First-principles data

## CaO, Sc on the Ca site (Sc_{Ca}), 1 out of 16
DD-r²SCANH results
calculated width of the largest electronic gap close to E_F: 5.936 eV
calculated E_gap (HOMO-LUMO): 0.000 eV
lab value: undoped CaO (Fm-3m): band gap = 6.9 eV (direct, optical)

## orthorhombic Co5PdNi6 (Cmmm, no. 65), neutral Co-site vacancy (V_{Co}) (site 1 of 3), 36-atom supercell
r2SCAN results
average outward displacement of the defect's nearest neighbors: -0.014 Å
maximum displacement of a host atom from its unrelaxed position: 0.031 Å

## rhombohedral Ca2Pd6Si (R-3m, no. 166), (0001) face, t_film = 20.2 Å
HISS results
E_vac − E_F: 4.4 eV

## Ba2OHI, (100) film, about 12 Å thick (on the ordered crystal's own axes)
WC results
calculated VBM–CBM gap: 3.4 eV